Al1 Hf1 Ni1 (P$\bar{6}$2m) by LAK => near-Fermi-level density of states (DOS, window half-width ≈ 0.2 eV) 0.349 states/eV per atom